Computed values

Compound & Symmetry & System & Functional & Remark & Result & observed \\
\hline
trigonal Ba2H3Br & P-3m1 & - & HSE06 & - & calculated band gap 3.09 eV & - \\
tetragonal RbLiCdTe2 & I-4m2 & - & PBEsol & - & elastic Debye temperature 155.3 K & - \\
monoclinic YInGaAlSb4 & Pm & - & PBEsol & without LO-TO splitting & top optical phonon 300 cm-1 & - \\
TiRu2In & Fm-3m & - & LDA & without LO-TO splitting & top optical phonon 220 cm-1 & - \\
TaIrSi & F-43m & -4.5% uniaxial strain along [111] & PET-MAD-S 1.6 (machine-learned potential) & without LO-TO splitting & top optical phonon 337 cm-1 & - \\
orthorhombic Cs2HgI & Cmcm & - & PET-OMat-S (machine-learned potential) & - & lowest optical phonon at the zone centre (negative if imaginary) 10.06 cm⁻¹ & - \\
trigonal IrCu3Ag2 & P-3m1 & - & MACE-MPA-0 (machine-learned potential) & without LO-TO splitting & top optical phonon 194 cm-1 & - \\
tetragonal Ca4La4IrRu & I4/mmm & - & HSE06 & doubtful: the cell and its end members may not have kept one structure & energy of mixing from Ca2La2Ru and Ca2La2Ir in the P4/mmm structure 5.169 meV/atom & - \\
orthorhombic Nb2N & Pnnm & - & rev-vdW-DF2 & - & density of states within about 0.2 eV of the Fermi level 0.485 states/eV per atom & - \\
YSi & P21/m & - & HSE12s & - & calculated band gap 0.00 eV & YSi (Cmcm): band gap 0 eV (metallic, no gap) \\
MgCd2WO6 & R3 & +4.5% shear strain between [0001] and [11-20] & HSE06 & - & calculated band gap 3.99 eV & - \\
monoclinic CuC2N2S2 & C2/m & - & r²SCAN+rVV10 & - & energy of formation 0.19 eV/atom & - \\
orthorhombic InGa3Sb4 & Pmm2 & - & TASK & - & hole mass (harmonic mean over directions) 0.067 m_e & - \\
orthorhombic RhPtZnCd & Pmmm & - & HSE06 & - & density of states within about 0.2 eV of the Fermi level 0.197 states/eV per atom; shear modulus (Hill average) 60.47 GPa; Young's modulus (Hill average) 161.6 GPa; Poisson's ratio (Hill average) 0.336; longitudinal speed of sound in a polycrystal 4.361 km/s; transverse speed of sound in a polycrystal 2.166 km/s & - \\
ZrPdIn & P63/mmc & - & r2SCAN & - & density of states within about 0.2 eV of the Fermi level 0.494 states/eV per atom & - \\
rhombohedral NaNCO & R3m & at 10 GPa & r2SCAN & - & change in volume -18.89 % & - \\